First-principles data

Q: What does PET-OMAD-S (machine-learned potential) give for ordered HgS$_{0.5}$Se$_{0.5}$ [P3m1]?
A: The formation energy per atom is -0.19 eV/atom.